formula, space group, system, method, remark, result, observed
MgMnN₂ (110), I4̄2d, slab thickness = 6.4 Å, RPBE, doubtful: it includes the strain energy of another functional's geometry, surface energy 1.2 J m-2, -
PbZnSSe, P3m1, "(11-20) surface, 3.9 Å film", DFT-HSE06, "doubtful: the cells may differ in a second way, such as a distortion that only some of them made, so their differences needn't come from the stated change", calculated minimum vertical band gap 3.501 eV, -
wurtzite MgTe (101̄0), -, slab thickness = 4.0 Å, DFT-PBEsol, -, VBM depth below vacuum 5.8 eV, -
Cr₂Al, -, "(110)-oriented film, approximately 8 Å thick, with Mg on the outermost Al sites", DFT-PBEsol, -, avg. NN distance r_NN 2.321 Å; vertical distance between the top and bottom atoms 7.700 Å; nearest-neighbour distance from a substitution site to the rest of the slab 2.773 Å, -
4H-ZnS, P6₃mc, -, r2SCAN+D3(BJ), -, calculated largest energy gap near the Fermi level 2.813 eV; calculated ε(lowest unoccupied) − ε(highest occupied) 2.813 eV, band gap = 3.85 eV (4H)
1T-SnSe2, P-3m1, "sheet, 3 layers", PBE+D3(BJ), -, VBM depth below vacuum 5.9 eV, -
LiIO3, P63, "neutral Li vacancy, 30-atom cell, from the pure elements", BLYP, doubtful: it includes the strain energy of another functional's geometry, defect formation energy 5.1 eV, -
Al₆As₄BiSb, C222, -, LAK, doubtful: it includes the strain energy of another functional's geometry, ΔE_mix vs. I4̄m2 Al₃As₂Bi and I4̄m2 Al₃As₂Sb 0.804 meV/atom, -